transition-state theory on ωB97M-V//r2SCAN+rVV10 run on amorphous Si₃N₄ with 4.3×10¹⁴ cm⁻² NH₂ and 4.3×10¹⁴ cm⁻² NH, reaction N-H* + Mo(cht)(CO)3 → N-Mo(CO)3(cht·H)* (Mo(cht)(CO)3 = tricarbonyl(cycloheptatriene)molybdenum), 1.16 nm² supercell, gas pressure 10 Pa (remark: r2SCAN+rVV10 missed its lab check on sticking probabilities; a higher saddle may lie on the way; a lower path may exist; its edge-sharing tetrahedra may be unusually reactive; one patch of a glass that a learned potential made; the product can fall back, so it assumes a further step that takes 1 s; the slab has a lower form; with estimated vibrations) finished: log10 of the net rate per site in s⁻¹ at 150 °C, for this reaction in the absence of competing ones = -18.8, log10 of the net rate per site in s⁻¹ at 250 °C, for this reaction in the absence of competing ones = -18.1, log10 of the net rate per site in s⁻¹ at 350 °C, for this reaction in the absence of competing ones = -17.5, log10 of the net rate per site in s⁻¹ at 450 °C, for this reaction in the absence of competing ones = -17.1
transition-state theory on optB88-vdW//r2SCAN+rVV10 run on non-crystalline SiO₂ with 4.1 surface OH groups per square nanometer, reaction O-[C3H9Si]* + MoO2Cl2 → O-MoO2Cl* + [C3H9Si]Cl at a full inhibitor layer of (diethylamino)trimethylsilane (bound by SiMe3(NEt2) + H* → SiC3H9* + C4H11N; 2.8 per nm²), less one molecule per cell,, 1.45 nm² supercell, gas pressure 10 Pa (remark: not checked against measurements; one patch of a glass that a learned potential made; the slab has a lower form; with estimated vibrations) finished: log10 of the net rate per site in s⁻¹ at 250 °C, for this reaction in the absence of competing ones = -9.0, log10 of the net rate per site in s⁻¹ at 400 °C, for this reaction in the absence of competing ones = -7.1, log10 of the net rate per site in s⁻¹ at 550 °C, for this reaction in the absence of competing ones = -5.8